- monoclinic FrCdI3 (francium cadmium iodide) (space group C2/m): HSE formation energy from the elements -1.20 eV/atom
- cubic ZrTiFe4Zn40 intermetallic (space group F-43m): GGA-PBEsol electronic density of states near the Fermi level (within about 0.4 eV) 0.316 states/eV per atom, Hill-averaged shear modulus GH 65.74 GPa, VRH-averaged elastic modulus E 165.9 GPa, highest zone-center phonon frequency of the computed cell 351.4 cm⁻¹, enthalpy of mixing ΔH_mix from the Fd-3m end members ZrFe2Zn20 and TiFe2Zn20 -0.090 meV atom⁻¹, Poisson's ratio (Voigt–Reuss–Hill average) 0.262
- LaPt3Sb (space group I4mm), (100) surface, 12.5 Å film: HSE (remark: doubtful: it includes the strain energy of another functional's geometry) surface energy per unit area 1.04 J m⁻²
- tetragonal BiOS (100) surface (space group I4/mmm), slab thickness = 7.8 Å: GGA-PBEsol electron affinity (EA) 3.79 eV